DFT results

r2SCAN+rVV10 gives the reaction CoCp(CO)2 → Co(CO)2* + C5H5* (CoCp(CO)2 = dicarbonyl(cyclopentadienyl)cobalt) on a-Al<sub>2</sub>O<sub>3</sub> slab with 7.2 surface OH per nm² (1.11 nm² cell) (remark: one patch of a glass that a learned potential made; other bonds change too; the product is barely a minimum; the slab has a lower form) a product-state length of the newly formed Co–O bond of 1.97 Å and a product-state length of the newly formed C–Al bond of 2.15 Å.